Calculated properties

clean In0.5Ga0.5P(110) surface, reaction AsH3(g) → AsH2* + H* (dissociative adsorption; AsH2 goes to the Ga atom and H to the P atom) at two bonded surface atoms (bare Ga and bare P), 1.36 nm² surface cell by ωB97M-V//r²SCAN+rVV10 (remark: r2SCAN+rVV10 missed its lab check on barriers; one random arrangement of the alloy) => activation barrier (from the adsorbed state) 1.37 eV, transition-state energy (relative to the separated reactants) 0.72 eV, reverse barrier 1.70 eV
Si(001)-(2×1)-H surface, reaction H* + H* → H2(g) (recombinative desorption) at neighbouring atoms of two dimers in one row (Si-H and Ge-H), 2.36 nm² surface cell by rev-vdW-DF2//r²SCAN+rVV10 (remark: r2SCAN+rVV10 missed its lab check on barriers) => activation barrier 1.72 eV, reverse barrier (from the adsorbed products) -0.07 eV, overall barrier (largest rise from any state to a later one, desorption included) 1.89 eV